{"compound": "AlGaO3", "system": "film, in (0001) orientation,, approximately 9 Å thick, with Sc on the outermost Ga sites", "method": "PBE", "mean distance to the nearest neighbour [Å]": 1.893, "height between the outermost atoms [Å]": 7.671, "distance from a replaced site to the nearest atom of the rest of the film [Å]": 1.911}